Experiment gives AlAs (F-43m) a longitudinal speed of sound of 5.7 km/s (approximate, derived from GaAs/AlAs superlattice line frequencies with elastic model, along growth axis, Raman folded acoustic phonons) and a Debye temperature of 417 K (sphalerite). zinc-blende AlAs was studied in RPBE+D3, where its longitudinal wave velocity of the polycrystalline aggregate equals 5.856 km/s, its speed of sound (shear waves, polycrystal) equals 3.326 km/s and its elastic Debye temperature θD equals 385.9 K.

MgCr2Se4 (space group Fd-3m, cubic) was studied in MACE-MPA-0 (machine-learned potential), where its longitudinal wave velocity of the polycrystalline aggregate equals 4.396 km/s, its speed of sound (shear waves, polycrystal) equals 2.034 km/s and its elastic Debye temperature θD equals 242.1 K.